Simulation summary

Crystal & Space group & Theory & Result \\
\hline
Hg3Mg2Se5 & R3m & SevenNet-0 (machine-learned potential) & C44 10.51 GPa; isotropic Poisson ratio (VRH) 0.369; longitudinal acoustic velocity (polycrystalline average) 3.204 km s⁻¹; S-wave velocity of the polycrystalline material 1.457 km s⁻¹; θ$_{D}$ from elastic constants 158.7 K \\
scandium zirconium germanide ScZr$_{3}$Ge$_{2}$ & P$\bar{4}$m2, tetragonal & MACE-MPA-0 (machine-learned potential) & C44 61.07 GPa; isotropic Poisson ratio (VRH) 0.239; longitudinal acoustic velocity (polycrystalline average) 5.257 km s⁻¹; S-wave velocity of the polycrystalline material 3.080 km s⁻¹; θ$_{D}$ from elastic constants 374.9 K \\
Ti$_{4}$Si$_{2}$CN & P$\bar{3}$m1, trigonal & PET-MAD-S 1.6 (machine-learned potential) & C44 148.1 GPa; isotropic Poisson ratio (VRH) 0.228; longitudinal acoustic velocity (polycrystalline average) 8.125 km s⁻¹; S-wave velocity of the polycrystalline material 4.823 km s⁻¹; θ$_{D}$ from elastic constants 682.5 K \\
Sc$_{4}$AsS$_{4}$ & I4/m, tetragonal & SevenNet-0 (machine-learned potential) & C44 29.19 GPa; isotropic Poisson ratio (VRH) 0.295; longitudinal acoustic velocity (polycrystalline average) 5.904 km s⁻¹; S-wave velocity of the polycrystalline material 3.182 km s⁻¹; θ$_{D}$ from elastic constants 386.5 K \\
intermetallic MgZrIrCo & F$\bar{4}$3m, cubic & PBEsol & C44 90.81 GPa; isotropic Poisson ratio (VRH) 0.307; longitudinal acoustic velocity (polycrystalline average) 5.178 km s⁻¹; S-wave velocity of the polycrystalline material 2.732 km s⁻¹; θ$_{D}$ from elastic constants 367.0 K \\
intermetallic CrRh$_{4}$CuGa$_{2}$ & P4/mmm, tetragonal & PET-OMat-S (machine-learned potential) & C44 110.6 GPa; isotropic Poisson ratio (VRH) 0.339; longitudinal acoustic velocity (polycrystalline average) 5.305 km s⁻¹; S-wave velocity of the polycrystalline material 2.620 km s⁻¹; θ$_{D}$ from elastic constants 366.7 K \\
mercury zinc oxide HgZn$_{3}$O$_{4}$ & P$\bar{4}$m2, tetragonal & vdW-DF2 & C44 33.95 GPa; isotropic Poisson ratio (VRH) 0.375; longitudinal acoustic velocity (polycrystalline average) 4.621 km s⁻¹; S-wave velocity of the polycrystalline material 2.068 km s⁻¹; θ$_{D}$ from elastic constants 284.8 K \\
Ti$_{2}$GeN & P6$_{3}$/mmc, hexagonal & PET-OMat-S (machine-learned potential) & C44 117.5 GPa; isotropic Poisson ratio (VRH) 0.285; longitudinal acoustic velocity (polycrystalline average) 6.729 km s⁻¹; S-wave velocity of the polycrystalline material 3.687 km s⁻¹; θ$_{D}$ from elastic constants 521.3 K \\
intermetallic CoIr$_{7}$ & Fm$\bar{3}$m, cubic & HSE06 & C44 267.7 GPa; maximum atom-resolved spin moment 2.428 μB; isotropic Poisson ratio (VRH) 0.238; longitudinal acoustic velocity (polycrystalline average) 5.548 km s⁻¹; S-wave velocity of the polycrystalline material 3.252 km s⁻¹; θ$_{D}$ from elastic constants 446.9 K \\
BaSr2CoSi2O8 & P-3m1 & rigid-ion Morse (force field) & C44 38.10 GPa; isotropic Poisson ratio (VRH) 0.278; longitudinal acoustic velocity (polycrystalline average) 5.563 km s⁻¹; S-wave velocity of the polycrystalline material 3.086 km s⁻¹; θ$_{D}$ from elastic constants 428.7 K \\
barium strontium bismuth iodide BaSrBiI & R3m, rhombohedral & PET-OMat-S (machine-learned potential) & C44 10.01 GPa; isotropic Poisson ratio (VRH) 0.262; longitudinal acoustic velocity (polycrystalline average) 2.498 km s⁻¹; S-wave velocity of the polycrystalline material 1.419 km s⁻¹; θ$_{D}$ from elastic constants 131.7 K \\
Ta4W2Ru3 & P-3m1 & PET-MAD-S 1.6 (machine-learned potential) & C44 86.46 GPa; isotropic Poisson ratio (VRH) 0.312; longitudinal acoustic velocity (polycrystalline average) 4.510 km s⁻¹; S-wave velocity of the polycrystalline material 2.357 km s⁻¹; θ$_{D}$ from elastic constants 311.6 K \\
LiCo2Ge & Fm-3m & LDA & C44 139.7 GPa; isotropic Poisson ratio (VRH) 0.256; longitudinal acoustic velocity (polycrystalline average) 6.521 km s⁻¹; S-wave velocity of the polycrystalline material 3.737 km s⁻¹; θ$_{D}$ from elastic constants 570.7 K \\
Cs$_{2}$TaOBrF$_{4}$ & I4mm, tetragonal & WC & C44 -4.86 GPa \\
intermetallic MgNi$_{2}$Ga & P6$_{3}$/mmc, hexagonal & PET-OMat-S (machine-learned potential) & C44 41.95 GPa; isotropic Poisson ratio (VRH) 0.286; longitudinal acoustic velocity (polycrystalline average) 5.069 km s⁻¹; S-wave velocity of the polycrystalline material 2.775 km s⁻¹; θ$_{D}$ from elastic constants 380.8 K \\
Ga$_{2}$B$_{2}$AsSb$_{3}$ & R3m, rhombohedral & MACE-MPA-0 (machine-learned potential) & C44 28.38 GPa; isotropic Poisson ratio (VRH) 0.310; empirical Vickers hardness estimate 4.321 GPa; longitudinal acoustic velocity (polycrystalline average) 4.301 km s⁻¹; S-wave velocity of the polycrystalline material 2.258 km s⁻¹; θ$_{D}$ from elastic constants 267.4 K \\
HfSi$_{3}$CGe$_{3}$ & R3m, rhombohedral & PET-OMat-S (machine-learned potential) & C44 33.30 GPa; isotropic Poisson ratio (VRH) 0.302; longitudinal acoustic velocity (polycrystalline average) 5.329 km s⁻¹; S-wave velocity of the polycrystalline material 2.836 km s⁻¹; θ$_{D}$ from elastic constants 347.2 K \\
intermetallic CoAl$_{2}$ & Fm$\bar{3}$m, cubic & HSE06 & C44 46.90 GPa; isotropic Poisson ratio (VRH) 0.323; longitudinal acoustic velocity (polycrystalline average) 6.777 km s⁻¹; S-wave velocity of the polycrystalline material 3.467 km s⁻¹; θ$_{D}$ from elastic constants 473.5 K \\
Hf$_{3}$TiC$_{2}$N$_{2}$ & P$\bar{6}$m2, hexagonal & SevenNet-l3i5 (machine-learned potential) & C44 89.43 GPa; isotropic Poisson ratio (VRH) 0.282; longitudinal acoustic velocity (polycrystalline average) 5.795 km s⁻¹; S-wave velocity of the polycrystalline material 3.191 km s⁻¹; θ$_{D}$ from elastic constants 465.7 K \\
AgHfPd2 & P4/mmm & MACE-MPA-0 (machine-learned potential) & C44 57.56 GPa; isotropic Poisson ratio (VRH) 0.346 \\
intermetallic TiNbMo$_{3}$ & R3m, rhombohedral & MACE-MPA-0 (machine-learned potential) & C44 111.1 GPa; isotropic Poisson ratio (VRH) 0.345; longitudinal acoustic velocity (polycrystalline average) 6.257 km s⁻¹; S-wave velocity of the polycrystalline material 3.046 km s⁻¹; θ$_{D}$ from elastic constants 401.8 K \\
chalcopyrite AgAlSe$_{2}$ & I$\bar{4}$2d, tetragonal & PBEsol & C44 23.04 GPa; isotropic Poisson ratio (VRH) 0.366; longitudinal acoustic velocity (polycrystalline average) 4.139 km s⁻¹; S-wave velocity of the polycrystalline material 1.903 km s⁻¹; θ$_{D}$ from elastic constants 221.1 K \\
intermetallic Au$_{2}$Ga & P6$_{3}$/mmc, hexagonal & PET-OMat-S (machine-learned potential) & C44 47.28 GPa; isotropic Poisson ratio (VRH) 0.420 \\
barium strontium arsenide BaSrAs$_{2}$ & P$\bar{6}$m2, hexagonal & PBEsol & C44 25.29 GPa; isotropic Poisson ratio (VRH) 0.267; longitudinal acoustic velocity (polycrystalline average) 3.791 km s⁻¹; S-wave velocity of the polycrystalline material 2.138 km s⁻¹; θ$_{D}$ from elastic constants 221.7 K \\